First-principles data

formula	space group	case	theory	remark	result	experimental value
As1 B6 P3 Sb2	#6	-	DFT (PBEsol)	-	V/N 14 A^3/atom	-
Ba4 Fe6 O16 W1	#5	-	PBE+U	-	highest spin magnetic moment among all atomic sites 4.190 μ_B	-
C1 Si3	#156	-	DFT (LDA)	doubtful: it includes the strain energy of another functional's geometry	E_f 0.3 eV atom⁻¹	-
Al4 As3 Sb1	#215	+3% axial strain along [001] at fixed cross-section	SCAN	-	orientationally averaged effective hole mass (harmonic average) 0.203 m0	-
Al1 B5 P6	#189	-	DFT (LDA)	-	orientationally averaged effective hole mass (harmonic average) 0.650 m0	-
KNaSbNbO6	F-43m	-1.5% biaxial strain in the (110) plane	GW (G0W0 from PBE)	-	computed VBM–CBM gap 4.1 eV	-
Bi1 In2 Sb1	#99	+2.4% biaxial strain parallel to (110)	PBE+D3(BJ)	-	relative change in the (110) interplanar spacing -1.855 %	-
Ag3 Hf1	#194	-	vdW-DF-cx	doubtful: it includes the strain energy of another functional's geometry	E_f 0.1 eV atom⁻¹	-
Ge2 Mg1 N4 Sn1	#8	+1.2% biaxial strain parallel to (001)	DFT (PBE)	doubtful: the k-points may have missed a band edge, or a crossing of bands	average electron effective mass 0.56 m0	-
Al1 C1 Ni3	#221	-2.25% (001) biaxial strain, out-of-plane dimension fixed	DFT (PBE)	-	DOS within ~0.2 eV of EF 0.403 states/eV per atom; total energy per atom referenced to zero strain 18.75 meV per atom; mean biaxial stress (tension positive) -12.74 GPa	-
boron nitride (BN)	#42	-	DFT (LDA)	-	E_f -1.5 eV atom⁻¹	BN (hexagonal, P63/mmc): formation enthalpy -60.7 kcal/mol (298 K, combustion calorimetry)
Se1 Te3 W2	#156	-1.6% biaxial strain parallel to (0001)	rev-vdW-DF2	doubtful	total energy per atom referenced to zero strain 7.305 meV per atom	-
Br1 I1 Na6 O2	#123	-	DFT (PBE)	-	average electron effective mass 0.29 m0	-
hexagonal lanthana	#164	+3% biaxial strain parallel to (0001)	PET-OMat-S+D3(BJ) (machine-learned potential)	-	total energy per atom referenced to zero strain 18.34 meV per atom; mean biaxial stress (tension positive) 5.880 GPa	-
PbSrCuO3	Imm2	-	DFT (PBE)	-	DOS within ~0.2 eV of EF 0.120 states/eV per atom	-
Ag2 Co1 Sn1	#6	-	SevenNet-0 (machine-learned potential)	doubtful: it relaxed to a cell whose proportions differ from the given one's by over 8%	Hill-averaged shear modulus GH 12.74 GPa; Hill-averaged Young's modulus 36.06 GPa; Voigt-Reuss-Hill Poisson ratio ν_VRH 0.416; longitudinal wave velocity of the polycrystalline aggregate 3.098 km/s; S-wave velocity of the polycrystalline material 1.177 km/s; Debye temperature (elastic) 152.4 K	-